DFT results

At the AM05 level, Rb3O4F [I4/mmm] shows an electronic density of states near the Fermi level (within about 0.2 eV) of 1.444 states/eV per atom.